DFT results

[r²SCAN] gamma′-Fe4C in Pm-3m, (001) plane strained biaxially by +3%: density of states at the Fermi level = 0.403 states/eV per atom, spin polarisation near the Fermi level = -40.91 %, largest spin moment on one atom = 3.143 μB
[PET-OMAD-S (machine-learned potential)] LaCd4 in I4/mmm, +3.6% shear strain between [100] and [001]: energy relative to the unstrained cell = 2.860 meV/atom, shear stress = 0.994 GPa
[PBE0] Al3ScO6 in R3: theoretical band gap = 7.94 eV
[GGA-PBEsol] VFeAs2 in P-3m1: energy of formation = -0.33 eV/atom
[r²SCAN] WNbSi4 in Amm2: energy of formation = -0.11 eV/atom
[GGA-PBE] B2 AgMg: density of states within about 0.2 eV of the Fermi level = 0.277 states/eV per atom, mean Fermi velocity = 13.20 10⁵ m/s
[GGA-PBEsol] Co3Ru in R-3m, (0001) plane strained biaxially by -3%: net moment = 0.99 μB/atom
[LDA] ordered Ga0.5In0.5Sb in P3m1, ε_biax = +2% in the (0001) plane, all other strains zero: mean distance to the nearest neighbour = 2.704 Å, shortest distance from Sb to its first shell of neighbours = 2.656 Å, longest distance from Sb to its first shell of neighbours = 2.821 Å
[B3LYP] Ga5InN6 in P3m1: theoretical band gap = 2.40 eV
[r²SCAN] SrAl2TiO6 in P4/mmm: volume = 9.8 Å³/atom
[SCAN] AgTe in F-43m (remark: doubtful: it includes the strain energy of another functional's geometry): energy relative to the Pnma structure = 136.9 meV/atom
[GGA-PBEsol] AlB2 in P6/mmm, (0001) plane strained biaxially by -4.5%: volume = 7.8 Å³/atom
[r²SCAN] Na4CuPdF8 in P-1, +0.8% biaxial strain in the (100) plane: longest distance from Na to its first shell of neighbours = 2.694 Å
[LDA] CaMg4O5 in Immm: hole mass (harmonic mean over directions) = 0.822 m_e, shear modulus (Hill average) = 116.3 GPa, Young's modulus (Hill average) = 281.0 GPa, Poisson's ratio (Hill average) = 0.208, longitudinal speed of sound in a polycrystal = 9.311 km/s
[GGA-PBEsol] Pb2HfSnO6 in Pmm2: volume = 13.9 Å³/atom
[GGA-PBE] rocksalt LiCl, +2% [111] uniaxial strain, lateral dimensions fixed: energy relative to the unstrained cell = 1.380 meV/atom, uniaxial stress, positive in tension = 1.270 GPa
[GLLB-SC] SrAl2PbO6 in R32, at 12 GPa: theoretical smallest direct gap = 0.870 eV
[rVV10] Rh2FeCr in Pmmm (remark: doubtful): density of states within about 0.4 eV of the Fermi level = 1.081 states/eV per atom, spin polarisation near the Fermi level = -10.21 %, largest spin moment on one atom = 2.493 μB
[r²SCAN] MoSi2-type Au2Al in I4/mmm (remark: without LO-TO splitting): top optical phonon = 191 cm-1
[AM05] Co7LiO8 in R-3m (remark: doubtful: it includes the strain energy of another functional's geometry): energy of formation = -0.78 eV/atom
[GGA-PBE] ordered InSe0.5S0.5 in P-3m1: hole mass (harmonic mean over directions) = 0.187 m_e
[GGA-PBE] ordered Mg0.75Zn0.25O in Imm2, uniaxial [100] strain of -1%: longest distance from Mg to its first shell of neighbours = 2.159 Å, mean transverse strain = 0.376 %
[optB88-vdW] chalcopyrite ZnGeP2 in I-42d, uniaxial [001] strain of +1%: hole mass (harmonic mean over directions) = 0.162 m_e; vs measured: unstrained ZnGeP2 (I-42d): hole mass 0.5 m_e (260 to 430 K, transport)
[r²SCAN] ordered Sn0.5Si0.5Pb4 in Cm: energy of formation = 0.22 eV/atom